Formula & Case & Theory & Remark & IAO partial charge on Hf in the ground state [e] \\
\hline
m-HfO$_{2}$(001) on a-SiO$_{2}$ & Hf atom (bonded to 5 O at 2.05 to 2.23 Å and 1 Si at 2.75 Å; 2.0 Å from the defect's centre; 1.2 Å into the monoclinic HfO2 from the interface) at an O vacancy (charge -1; spin moment 1 μB; 0.5 Å into the monoclinic HfO2 from the interface) in a stack & HSE06 & one small model of the interface & 1.17 \\
Al-incorporated HfO$_{2}$/SiO$_{2}$ on Si(001) & Hf atom (bonded to 7 O at 2.09 to 2.34 Å; 4.9 Å into the amorphous HfO2 from the SiO2/HfO2 interface nearest the channel's upper face) in a stack & HSE06 & one small model of the interface & 1.58 \\